Computed values

The (112̄0) facet of Ni₂CuIn₂ intermetallic in P3m1 (8.4 Å film) was studied in BLYP (remark: doubtful: it includes the strain energy of another functional's geometry), where its surface energy per unit area equals 0.5 J/m^2.
The (112̄0) facet of ZrCuSn intermetallic in P6̄m2 (8.8 Å film) was studied in r2SCAN meta-GGA, where its surface energy per unit area equals 1.5 J/m^2.
Within vdW-DF, the (110) facet of CrMnAl₂ intermetallic in P4mm (10.2 Å film) (remark: doubtful: it includes the strain energy of another functional's geometry) is found to have a surface energy per unit area of 1.7 J/m^2.
The (110) surface of ZrCo2Al in Fm-3m (8.5 Å film) was studied in HSE12s (remark: doubtful: it includes the strain energy of another functional's geometry), where its surface energy per unit area equals 2.1 J/m^2.
a (001)-oriented NaHF₂ surface in Pnnm (5.2 Å film) was studied in SCAN+rVV10 (remark: doubtful: it includes the strain energy of another functional's geometry), where its surface energy per unit area equals 0.4 J/m^2.
Within r2SCAN+D3(BJ), a (001)-oriented NaCl-type CeO surface (14.8 Å film) (remark: doubtful: it includes the strain energy of another functional's geometry) is found to have a surface energy per unit area of 1.5 J/m^2.
Within r2SCAN meta-GGA, a (110)-oriented Pb₂SSe surface in I4₁/amd (8.5 Å film) is found to have a surface energy per unit area of 0.3 J/m^2.
The (100) surface of LaBi3 in I4/mmm (7.1 Å film) was studied in SevenNet-l3i5 (machine-learned potential), where its surface energy per unit area equals 0.6 J/m^2.
The (110) facet of tin platinum germanide SnPtGe in F4̄3m (8.8 Å film) was studied in PET-MAD-S 1.6 (machine-learned potential), where its surface energy per unit area equals 0.8 J/m^2.
a (112̄0)-oriented TaTi₂SiC₄ surface in P3m1 (6.5 Å film) was studied in AM05 (remark: doubtful: it includes the strain energy of another functional's geometry), where its surface energy per unit area equals 2.1 J/m^2.
The (010) surface of Zr2CoSi2 in C2/m (7.7 Å film) was studied in PET-OMat-S (machine-learned potential), where its surface energy per unit area equals 2.2 J/m^2.
Within HSE06 hybrid DFT, a (110)-oriented zinc-blende BeO surface (8.1 Å film) is found to have a surface energy per unit area of 1.5 J/m^2.
Within GGA-PBEsol, the (110) facet of Fe₃CoPtNi intermetallic in P4mm (5.6 Å film) is found to have a surface energy per unit area of 2.5 J/m^2.
Within DFT-LDA, the (010) facet of lithium arsenide LiAs in P2₁/c (10.5 Å film) is found to have a surface energy per unit area of 0.8 J/m^2.
The (112̄0) facet of strontium copper phosphide SrCuP in P6̄m2 (18.2 Å film) was studied in GGA-PBEsol, where its surface energy per unit area equals 1.0 J/m^2.
The (10-10) surface of In2AlPAs2 in P-3m1 (13.4 Å film) was studied in r2SCAN+SOC (remark: doubtful: it includes the strain energy of another functional's geometry), where its surface energy per unit area equals 0.5 J/m^2.
Within PBEsol+SOC, a (100)-oriented ThCr2Si2-type NpFe₂Ge₂ surface (4.0 Å film) (remark: doubtful: the reference from which the result counts may be unsound) is found to have a surface energy per unit area of 1.3 J/m^2.
Within r2SCAN meta-GGA, a (100)-oriented Zr₂CSi surface in Pmn2₁ (4.8 Å film) (remark: doubtful: it includes the strain energy of another functional's geometry) is found to have a surface energy per unit area of 1.9 J/m^2.
Within GGA-PBEsol, the (100) facet of holmium ruthenium germanide HoRu₂Ge₂ in I4/mmm (4.2 Å film) is found to have a surface energy per unit area of 1.9 J/m^2.
The (010) facet of Ta₃NbV intermetallic in C2/m (6.8 Å film) was studied in r2SCAN meta-GGA, where its surface energy per unit area equals 2.5 J/m^2.
Within HSE06 hybrid DFT, the (110) surface of TiNbWAl in P4mm (4.6 Å film) (remark: doubtful: it includes the strain energy of another functional's geometry) is found to have a surface energy per unit area of 2.5 J/m^2.
Within vdW-DF, the (101) facet of ScZr₂Zn₃ intermetallic in P4/mmm (12.4 Å film) (remark: doubtful: it includes the strain energy of another functional's geometry) is found to have a surface energy per unit area of 1.8 J/m^2.
The (11-20) surface of V2CGe in P63/mmc (4.5 Å film) was studied in GGA-PBEsol, where its surface energy per unit area equals 2.7 J/m^2.
a (112̄0)-oriented Y₂CF₂ surface in P3̄m1 (10.9 Å film) was studied in WC (remark: doubtful: it includes the strain energy of another functional's geometry), where its surface energy per unit area equals 1.6 J/m^2.
Within r2SCAN meta-GGA, a (010)-oriented InAl₄P₂As₃ surface in Cm (8.0 Å film) is found to have a surface energy per unit area of 0.8 J/m^2.
Within EAM (force field), the (110) facet of Ag₃Al₇ intermetallic in C2/m (5.8 Å film) is found to have a surface energy per unit area of 1.2 J/m^2.
Within GGA-PBEsol, a (112̄0)-oriented GaBN₂ surface in P3m1 (4.3 Å film) is found to have a surface energy per unit area of 1.2 J/m^2.
a (112̄0)-oriented LaTlSeTe surface in R3m (11.2 Å film) was studied in GGA-PBEsol, where its surface energy per unit area equals 0.6 J/m^2.
Within GGA-PBEsol, the (001) facet of magnesium manganese fluoride MgMnF₄ in C2/c (5.5 Å film) is found to have a surface energy per unit area of 0.6 J/m^2.
Within HSE06 hybrid DFT, the (101̄0) facet of Mg₃Ir₂RhIn₃ intermetallic in P6̄2m (6.6 Å film) (remark: doubtful: it includes the strain energy of another functional's geometry) is found to have a surface energy per unit area of 1.4 J/m^2.
a (100)-oriented KHSe₃ surface in P1̄ (6.3 Å film) was studied in BEEF-vdW (remark: doubtful: it includes the strain energy of another functional's geometry), where its surface energy per unit area equals 0.2 J/m^2.
The (100) facet of cobalt vanadium sulfide CoVS₃ in P2₁/m (17.5 Å film) was studied in r2SCAN meta-GGA, where its surface energy per unit area equals 0.9 J/m^2.